First-principles data

## amorphous SiO₂ film surface with an areal OH density of 4.1/nm², reaction O-H* + MoO2Cl2 → O-MoO2Cl* + HCl at a full inhibitor layer of butylphosphonic acid (bound by BuPO3H2 + OH* → PC4H10O3* + H2O; 3.4 per nm²), simulation cell cross-section 1.45 nm²
optB88-vdW//r²SCAN+rVV10 results
remark: not checked against measurements; one patch of a glass that a learned potential made; the slab has a lower form
reaction energy to the adsorbed products, relative to the separated reactants: 0.75 eV

## the reaction MoCl* → Mo* + Cl* on Si-terminated hexagonal MoSi2(10-11)
r²SCAN+rVV10//rev-vdW-DF2 results
remark: this method puts whole depositions too far uphill
reaction energy with each species adsorbed separately: 0.94 eV

## a-Si₃N₄ with 4.3 NH₂/nm² and 4.3 NH/nm², reaction C3H7Cl2Si* + H2O → C3H8Cl2OSi + H* at a full inhibitor layer of trichloro(propyl)silane (bound by Si(nPr)Cl3 + H* → SiC3H7Cl2* + HCl; 2.6 per nm²), simulation cell cross-section 1.16 nm²
ωB97M-V//r²SCAN+rVV10 results
remark: r2SCAN+rVV10 missed its lab check on layers' densities and losses; its edge-sharing tetrahedra may be unusually reactive; one patch of a glass that a learned potential made; the slab has a lower form
reaction energy to the adsorbed products, relative to the separated reactants: -0.52 eV
ΔE_rxn (separated reactants → separated products): 0.38 eV
ΔE_des (gaseous product): 0.89 eV

## elementary step Ru(CH₂C(CH)CH₂)(ads) → Ru(ads) + CH₂C(CH)CH₂(ads) on the Ru(101̄1) surface
optB88-vdW//rev-vdW-DF2 results
remark: this method puts whole depositions too far uphill
reaction energy with each species adsorbed separately: 0.03 eV